LuScAl2O6 [Pmc21, orthorhombic]
functional: PBE
total magnetic moment per atom: 0.00 μB/atom